Computed values

the homogeneous gas reaction RuOF4 + H2S → Ru(OH)(SH)F4 (addition route) was studied in ωB97X-D3(BJ) (remark: spin-contaminated), where its H–S distance in the product (broken bond) equals 4.76 Å, its BO_Mayer(H–S) of the broken bond in the product equals 0.00, its length of the new ruthenium–sulfur bond in the reaction product equals 2.50 Å, its Mayer bond order of the new Ru-S bond in the product equals 0.57, its length of the new hydrogen–oxygen bond in the reaction product equals 0.97 Å and its Mayer bond order of the new H-O bond in the product equals 0.93.